Computed values

[PBE] PtNiGeSi (P21/m), (010) surface, 7.0 Å film (remark: doubtful: it includes the strain energy of another functional's geometry): E_surf = 1.49 J/m^2
[PBEsol] ZrHf3C2N2 (Pm): DOS within ~0.4 eV of EF = 0.223 states/eV per atom
[PBEsol] TiThB4 (Cmmm), carbon-on-boron substitution (site 2 of 3), doped with 3.12% carbon: DOS within ~0.4 eV of EF = 0.303 states/eV per atom
[optB86b-vdW] scandium orthoaluminate (ScAlO3) (Imma): calculated bandgap energy = 3.49 eV
[LDA] Mo3WS8 (Pmm2), nitrogen-on-sulfur substitution (site 1 of 4), 1/16 substitution (remark: doubtful: it includes the strain energy of another functional's geometry): substitution energy = 1.24 eV
[PBEsol] Tl3ClBr2 (P-6m2), neutral thallium interstitial, -2.4% biaxial epitaxial strain on (0001) (ordered-phase indexing), 24-atom simulation cell, elemental phases as reference (remark: doubtful: it includes the strain energy of another functional's geometry): formation enthalpy = 0.67 eV
[PBE] CuAl (P4/mmm), nickel-on-aluminum substitution, 1/16 substitution: DOS within ~0.4 eV of EF = 0.276 states/eV per atom
[r2SCAN+rVV10] ZrHf4C5 (C2/m), neutral vacant hafnium site (site 2 of 2), supercell of 30 atoms: DOS within ~0.4 eV of EF = 0.279 states/eV per atom
[PBEsol] Mg6LuSc (P-6m2), neutral Mg vacancy (site 2 of 2), 24-atom cell: average outward displacement of the defect's nearest neighbors = -0.008 angstrom, maximum host-atom displacement = 0.240 angstrom
[r2SCAN] ZnAsS (Pnma): E_form = -0.39 eV per atom
[PBEsol] InAlN2 (I-42d), (110) surface, 8.4 Å film (remark: doubtful: it includes the strain energy of another functional's geometry): E_surf = 1.90 J/m^2
[optB88-vdW] SnSi3Ge4 (Cm): DOS within ~0.4 eV of EF = 0.084 states/eV per atom